At the DFT (r2SCAN) level, In3PtBa in I4mm shows a G-modulus of 23 GPa and an E-modulus of 62 GPa. At the DFT (r2SCAN) level, InMg2AgS4 in Pmn2_1 shows a G-modulus of 18 GPa and an E-modulus of 48 GPa. At the r2SCAN+rVV10 level, trirutile Li2GeF6 shows a G-modulus of 36 GPa and an E-modulus of 91 GPa. According to DFT (r2SCAN), fluorite-type NbH2 in Fm-3m has a G-modulus of 82 GPa and an E-modulus of 216 GPa. According to DFT (r2SCAN), CdMg3S4 in P-43m has a G-modulus of 20 GPa and an E-modulus of 54 GPa. At the r2SCAN+rVV10 level, GaKGe in P6_3/mmc shows a G-modulus of 27 GPa and an E-modulus of 64 GPa. At the DFT (r2SCAN) level, WH2 in Fm-3m shows a G-modulus of 100 GPa and an E-modulus of 265 GPa. According to DFT (r2SCAN), Pt2ScSi in Cmcm has a G-modulus of 78 GPa and an E-modulus of 206 GPa. According to DFT (r2SCAN), AcH2 in Fm-3m has a G-modulus of 33 GPa and an E-modulus of 83 GPa. According to r2SCAN+rVV10, Rb2GeF6 in P-3m1 has a G-modulus of 19 GPa and an E-modulus of 47 GPa. According to r2SCAN+rVV10, TaAg2CsSe4 in Ama2 has a G-modulus of 6.8 GPa and an E-modulus of 18.3 GPa. At the r2SCAN+rVV10 level, Cs2SnF6 in P-3m1 shows a G-modulus of 15 GPa and an E-modulus of 38 GPa. According to DFT (r2SCAN), BaZnAl3 in I4mm has a G-modulus of 38 GPa and an E-modulus of 93 GPa.